First-principles data

A Ga atom (neighbours O at 1.81, 1.81, 1.86 and 1.94 Å; nearest metal Zn at 3.11 Å; 3.5 Å from the defect) at an O vacancy (charge +2; the missing O was bonded to 1 In and 2 Ga; nearest metals In at 1.9 Å, Ga at 2.2 Å, Ga at 2.7 Å, Ga at 3.4 Å and Ga at 3.5 Å) in amorphous In-Ga-Zn oxide (In:Ga:Zn = 3:2:1) was studied in HSE06 on r2SCAN geometries (remark: such values missed their lab check; a learned potential made the glass; includes a lasting rearrangement of the glass), where its ⁷¹Ga QCC (C_Q) equals -24.8 MHz and its quadrupolar asymmetry equals 0.67.

a bilayer of BiTeCl (Te-Bi-Cl from the bottom) on BiTeCl (Cl-Bi-Te from the bottom) sliding from AcB CaB to AcB AbC stacking (stacking listed bottom to top, anions in uppercase) was studied in r2SCAN+rVV10 (remark: this method missed its lab check), where its shear domain wall width (Frenkel-Kontorova model) equals 2.92 nm.